Calculated properties

Q: What does PBE0-D3(BJ)//ωB97X-D3(BJ) give for the gas-phase dissociative ionization e⁻ + ZrCpH3 → ZrH3 + Cp⁺ + 2 e⁻ (remark: not checked against measurements)?
A: The 0 K thermochemical threshold energy is 12.87 eV.

Q: What does DFT (r2SCAN) give for the intrinsic-type stacking fault on the (111) plane of GaN (space group F-43m) (periodic images 44 Å apart) (remark: not checked against measurements; a shift away from the gap comes only from the repetition)?
A: The calculated narrowing of the energy gap Eg is 0.014 eV, the VBM shift relative to the perfect crystal is 0.028 eV and the CBM shift relative to the perfect crystal is 0.014 eV.

Task: estimate the B3LYP-D4/C-PCM with no outer waters result for the monocation [Ni(H₂NSO₃)(H₂O)₅]⁺ in water solution (octahedral, triplet, ligand bound by 1 amide N; ligand, in any protonation state: sulfamate) (remark: a structure keeps a stray imaginary mode).
Answer: bond length from Ni to the ligand's amide N 2.145 Å, shortest Ni–Ow bond distance 2.082 Å and greatest nickel–oxygen bond length to an aqua ligand 2.098 Å

Task: estimate the CCSD(T)//ωB97X-D3(BJ) result for the reaction S(O)H(g) + e⁻ → SH⁺(g) + O(g) + 2e⁻ (remark: not checked against measurements).
Answer: 0 K thermochemical threshold energy 14.45 eV